DFT-r2SCAN gives Ba2Pd2Ga3 (C2/m) a stiffness matrix element C11 of 91.1 GPa, a stiffness matrix element C12 of 46.5 GPa, a stiffness matrix element C13 of 29.9 GPa, a stiffness matrix element C22 of 100 GPa, a stiffness matrix element C23 of 53.3 GPa and a stiffness matrix element C33 of 92.4 GPa.
DFT-r2SCAN gives Ti3Nb3Ge4 (Amm2) a stiffness matrix element C44 of 85.1 GPa, a stiffness matrix element C55 of 107 GPa and a stiffness matrix element C66 of 111 GPa.
r2SCAN+U predicts that In2GaCrO6 (R3) has a stiffness matrix element C11 of 352 GPa, a stiffness matrix element C12 of 167 GPa, a stiffness matrix element C13 of 122 GPa, a stiffness matrix element C33 of 250 GPa, a stiffness matrix element C44 of 85.7 GPa and a stiffness matrix element C14 of 9.5 GPa.
DFT-r2SCAN gives CaTiSi2O7 (C2) a stiffness matrix element C46 of 8.6 GPa.